Calculated properties

Q: What does r2SCAN give for NaAlH4 (Cmcm)?
A: The electron effective mass me* along the c direction is 0.74 m_e, the effective mass of electrons along the crystallographic b axis is 0.94 m_e and the me*[100] is 1.2 m_e.

Q: What does r2SCAN give for KN2 (C2/m)?
A: The dNN(N–N) is 1.17 Å and the NN K–N separation is 2.73 Å.

Q: What does r2SCAN+rVV10 give for ZrInCuTe₂Se (Cmcm)?
A: The enthalpy of formation is -0.74 eV atom⁻¹.

Task: estimate the r2SCAN+U result for KCaCrF6 (P-31c).
Answer: NN Cr–F separation 1.92 Å, NN Ca–F separation 2.26 Å and NN K–F separation 2.66 Å